formula; space group; case; theory; remark; result
4H-silicon carbide; -; P(Si)–Va(C) complex, Si at the h site, C at the k site, total moment 0 μB for q = +3 and 1 μB for q = +2, metastable geometry for q = +2; HISS + one-dimensional multiphonon theory with HSE06 coupling; "the pair isn't bound at some charges; the repulsion is overstated; such values missed their lab check badly, and real capture can be far faster"; hole capture cross-section σp at 300 K via direct multiphonon emission, defect charge q = +2 before capture 1.6e-19 cm²
quartz (silica); P3_221, #154; Tc(Si), q = -1, S = 2, approximate C2 symmetry; PBEsol on HSE06 geometries; -; "total spin population on the O atoms 0.81 electrons; total spin population on the Si atoms 0.07 electrons; total spin population on the Tc atoms 3.11 electrons"
θ-Al2O3; C2/m; Ga on Al's site next to interstitial H, charge 0, spin 1/2, on the Al site with 4 O at a mean 1.77 Å, about C1 symmetry, nucleus: Al with 6 O at 1.82 to 2.02 Å, 4.32 Å from the atom with the most spin; PBEsol on HSE06 geometries; "this charge is never the stable one; the isotropic part lacks core polarization"; "isotropic ²⁷Al HFCC 23.7 MHz; ²⁷Al dipolar hyperfine coupling b (A∥ = a_iso + 2b) 1.55 MHz"
gas-phase addition of GeH4 to WO2Cl2 to form W(GeH3O)(OH)Cl2; -; -; transition-state theory with Eckart tunneling on PW6B95-D3(BJ)//ωB97X-D3(BJ); "not checked against measurements; needs a change of spin, so may be far slower; may be far slower at low pressure; a path in another spin may be far faster; strong spin-orbit coupling is left out"; "log10 of the high-pressure-limit rate constant (cm³ molecule⁻¹ s⁻¹) for the singlet pathway at 100 °C -42.0; log10 of the high-pressure-limit rate constant (cm³ molecule⁻¹ s⁻¹) for the singlet pathway at 200 °C -36.0; log10 of the high-pressure-limit rate constant (cm³ molecule⁻¹ s⁻¹) for the singlet pathway at 300 °C -32.0; log10 of the high-pressure-limit rate constant (cm³ molecule⁻¹ s⁻¹) for the singlet pathway at 400 °C -29.2"
AlAs (F-43m) at a substitutional Be doping level of 6.8×10²⁰ cm⁻³ (Al-site dopant fraction x = 3.12%); -; neutral dopants in a periodic supercell, undoped r2SCAN lattice parameters, without SOC; HSE06 on r²SCAN geometries; this method missed its lab check; "theoretical change in Eg on adding as many holes to the undoped host in jellium 0.004 eV; conductivity effective mass of the undoped host with an equal hole concentration in jellium 0.529 m_e; unscreened free-carrier plasma energy of the dopant-free host under p-type jellium doping to the same carrier concentration 1.33 eV"
magnesium oxide; -; Fe(Mg), q = 0, S = 2, near-C2h point group; DD-PBE0 on HSE06 geometries; -; "total spin population on the Fe atoms 3.71 electrons; total spin population on the Mg atoms 0.01 electrons; total spin population on the O atoms 0.29 electrons"
a-InGaZnO (In:Ga:Zn = 1:4:1); -; "O atom (bonded to 1 In and 2 Ga; to 2 Ga and 1 Zn without the defect; 2.50 Å from the defect) at an O vacancy holding one H (charge +1; as H on metal; the missing O was bonded to 1 In and 2 Ga; nearest metals Ga at 2.0 Å, In at 2.1 Å, Ga at 2.2 Å, Ga at 3.1 Å and In at 3.6 Å)"; HSE06 on r²SCAN geometries; "such values missed their lab check; a learned potential made the glass"; ¹⁷O C_Q -4.40 MHz
Sn(C3H2O4)2²⁻ ion in water solution; -; "seesaw, singlet, ligand bound by 4 carboxyl O; ligand, in any protonation state: malonate"; B3LYP-D4/C-PCM with 12 explicit outer waters; -; "mean tin–carboxyl oxygen bond length 2.279 Å; number of solute–outer water hydrogen bonds with the solute as donor 0.00; number of solute–outer water hydrogen bonds with the solute as acceptor 8"
HZO; Cmmm, #65; Au(i); HSE06; "a lower state may be missing; spin-orbit coupling matters here, and is left out; the carriers may be the host's own; less sure for a partly filled d or f shell; the host's gap may be too narrow; this method missed its lab check"; "transition level ε(3+/+) measured from the VBM 1.84 eV; transition level ε(3+/+) measured down from the CBM 3.52 eV; transition level ε(+/−) measured from the VBM 3.84 eV; transition level ε(+/−) measured down from the CBM 1.52 eV"
Al(CH3)3* → Al(CH3)2* + CH3* step on a mixed Al/Ir-terminated IrAl(110) slab carrying 7.8 co-adsorbed CH3 per nm² beforehand; -; surface cell area 1.02 nm²; optB88-vdW//rev-vdW-DF2; "the same calculation in rev-vdW-DF2 missed its lab check on clean surfaces' barriers; the surface itself rearranges; the layer rearranges into a higher form than its reference, and a lower one may exist; getting through the layer probably has a higher barrier; no saddle was found on the path"; highest energy on the proposed pathway, relative to the vapour-phase reactant 1.23 eV
aqueous-phase [MoO2(C4H4O5)(OH)(H2O)]−; -; "distorted octahedral, singlet, ligand bound by 1 alcohol O and 1 carboxyl O, protonated at carboxyl O; ligand, in any protonation state: L-malate"; B3LYP-D4/C-PCM with no outer waters; -; "bond distance d(O–H) for the H with the most positive atomic charge 0.977 Å; vibrational zero-point energy 348.1 kJ/mol; number of atoms coordinated to Mo 6"
I-substituted ZnO (P63mc, O-site dopant fraction 1.39%, dopant density 5.9×10²⁰ cm⁻³); -; neutral dopants in a periodic supercell, undoped r2SCAN lattice parameters, without SOC; TASK on r²SCAN geometries; not checked against measurements; electron Fermi energy referenced to the conduction band edge 0.791 eV
gaseous IrCl(OH); -; name: chloro(hydroxo)iridium; binary-encounter-Bethe (BEB) theory on G0W0 levels//ωB97X-D3(BJ); not checked against measurements; "k_ion (Maxwellian electrons, kBT = 2 eV) 3.1e-16 m³/s; k_ion (Maxwellian electrons, kBT = 3 eV) 2.6e-15 m³/s; k_ion (Maxwellian electrons, kBT = 5 eV) 1.7e-14 m³/s; k_ion (Maxwellian electrons, kBT = 10 eV) 8.3e-14 m³/s"
the reaction O3* → O2* + O* on Rh(211) precovered with 1.7 (MeCp) per nm²; -; 1.78 nm² cell; r²SCAN+rVV10//rev-vdW-DF2; "the same calculation in rev-vdW-DF2 missed its lab check on clean surfaces' barriers; the layer rearranges into a lower form than its reference; it may split as it lands; the layer has a lower arrangement that the search missed; no saddle was found on the path; the slab's lower magnetic state isn't used"; maximum of the proposed path's energy profile (separately adsorbed products set to zero) 2.96 eV
freestanding (010)-oriented HfO2 thin film 6 cation layers thick, cut from the ferroelectric orthorhombic Pca2_1 phase; -; bulk P along [001], 1 surface oxygen per face per 26 Å² cell replaced, each by 2 chlorine atoms; HSE06 on r²SCAN+rVV10 geometries; "not checked against measurements; the bare film is only metastable"; "reaction energy ΔEr of the pristine film with HCl, releasing H2O, per O replaced by 2 Cl (negative if favourable) -1.294 eV; IE shift vs. bare film (from bulk Ev, avg. of both faces) 1.09 eV"
Ga3AlP4; P-43m; Pt on Ga's site, an ordered alloy, in the growth that favours it most, with chemical potentials relative to the elements of -1.29 eV for Pt and -0.5 eV for Ga; r²SCAN with HSE06 band edges; "the defect may not keep this charge in a larger cell; not checked against measurements"; formation energy in the +3 charge state with the Fermi level at the valence band maximum 2.66 eV